Computed values

Ca8PN4 (F-43m), C at the N position (C_{N}), doped with 25% carbon / HISS (remark: doubtful: the average over energy may be far from the value at the Fermi level itself, and can even change the other way) / density of states within about 0.4 eV of the Fermi energy: 0.371 states/eV per atom
PdRuYSi2 (I-4m2), neutral H in an interstitial position (H_{i}), 25-atom supercell / DFT-LDA / density of states within about 0.4 eV of the Fermi energy: 0.452 states/eV per atom
SnAuTm (F-43m), (110)-oriented surface, 4.7 Å thick film / DFT (PBEsol) / surface energy σ: 1.0 J/m2
In3Au2PtY3 (P31m), neutral H in an interstitial position (H_{i}), 27-atom supercell / HISS / density of states within about 0.4 eV of the Fermi energy: 0.340 states/eV per atom
Co6Mn5Si (Immm), neutral O in an interstitial position (O_{i}), 24-atom cell, μ_i = μ_i(pure element) / HSE06 hybrid DFT (remark: doubtful: it includes the strain energy of another functional's geometry) / E_f: 0.1 eV
Zn4Au3RhLa2 (P-4m2), neutral La-on-Zn antisite (La_{Zn}) (site 2 of 3), 30-atom supercell / DFT (PBEsol) / density of states within about 0.4 eV of the Fermi energy: 0.624 states/eV per atom
WC-type ZrSe (P-6m2) / DFT (PBEsol) / elastic stiffness coefficient c44: 132.2 GPa / Poisson's ratio (Voigt–Reuss–Hill average): 0.245 / polycrystalline longitudinal sound velocity: 5.731 km s⁻¹ / v_t (polycrystal): 3.330 km s⁻¹ / θ_D^el: 409.0 K
Na2PtC6N6 (P-31m) / DD-RSH-CAM / calculated energy band gap: 9.9 eV
PtSSe, Cl at the Se position (Cl_{Se}) in a sheet, substituted fraction x = 1/12 / mBEEF (remark: doubtful: it includes the strain energy of another functional's geometry) / ΔE_sub: 1.0 eV
Ga2In6NAs7 (P1) / DFT (PBEsol) / V/N: 23 Å³ per atom
BiSnAuPd (P3m1) / r2SCAN meta-GGA / calculated energy band gap: 0.0 eV
Cu4Au3Rh (C2/m), (100)-oriented surface, 4.0 Å thick film / N12 / density of states within about 0.2 eV of the Fermi energy: 0.546 states/eV per atom